We ran r2SCAN+rVV10 on a-Si₀.₆Ca₀.₄O₁.₆ (remark: a learned potential made the glass) and found that its k_min(300 K) in the Cahill-Pohl model is 1.0 W/mK, its κ_min (Cahill-Pohl, high-T limit) is 1.2 W/mK, its compressional wave velocity is 5.65 km/s and its transverse elastic wave velocity is 3.11 km/s.

We ran r2SCAN+rVV10 on a-Ge–As–Te (20 at.% Ge, 30 at.% As and 50 at.% Te) (remark: a learned potential made the glass; its conductivities tend to be high) and found that its k_min(300 K) in the Cahill-Pohl model is 0.27 W/mK, its κ_min (Cahill-Pohl, high-T limit) is 0.28 W/mK, its compressional wave velocity is 2.39 km/s and its transverse elastic wave velocity is 1.30 km/s.

When a-Ge₀.₂₃Sb₀.₃₇Te₀.₄ is calculated with r2SCAN+rVV10 (remark: a learned potential made the glass; its conductivities tend to be high), the k_min(300 K) in the Cahill-Pohl model is 0.28 W/mK, the κ_min (Cahill-Pohl, high-T limit) is 0.28 W/mK, the compressional wave velocity is 2.48 km/s and the transverse elastic wave velocity is 1.34 km/s.

When amorphous Si66Ba18Al16 oxynitride with 59% N is calculated with r2SCAN+rVV10 (remark: a learned potential made the glass), the k_min(300 K) in the Cahill-Pohl model is 1.2 W/mK, the κ_min (Cahill-Pohl, high-T limit) is 1.4 W/mK, the compressional wave velocity is 6.68 km/s and the transverse elastic wave velocity is 3.77 km/s.